First-principles data

formula	symmetry	case	functional	result
CuAu-ordered Ga₂AsP	P4̄m2	1/1 superlattice	PET-OMat-S+D3(BJ) (machine-learned potential)	modulus of rigidity (Hill average) 44.08 GPa; E_Hill 110.6 GPa; Hill-averaged Poisson ratio 0.254; empirically estimated Vickers hardness 6.656 GPa; polycrystalline longitudinal sound velocity 5.315 km s⁻¹; S-wave velocity of the polycrystalline material 3.051 km s⁻¹
Ga1 Li2 Sb1	Fm3̄m	-	PBE	formation energy from the elements -0.41 eV atom⁻¹